First-principles data

formula, symmetry, case, method, result
tetragonal Ti2VN3, "I4/mmm, tetragonal", "Fe_{V} defect, 1/5 substitution", vdW-DF-C09, D(E) averaged from about 0.4 eV below to about 0.4 eV above EF 0.507 states/eV per atom; electron spin polarization in an energy window around EF -0.96 %; net magnetic moment of the simulation cell (spin only) 5.215 μB; largest local spin magnetic moment μ_spin 2.913 μB
rhombohedral Pb2SeTe (11-20), "R-3m, rhombohedral", t_film = 9.0 Å, HSE06@PBE, ionization potential 5.1 eV